DFT (LDA) run on AlInPAs (R3m), +0.8% biaxial strain in the (11-20) plane finished: volume = 23.8 Å³ per atom